DFT results

W4NbTiN6 (Pmm2), neutral Vac_W defect (site 1 of 2), vs. pure elements, 48 atoms/cell by HSE06 (remark: doubtful: it includes the strain energy of another functional's geometry) -> defect formation energy -2.3 eV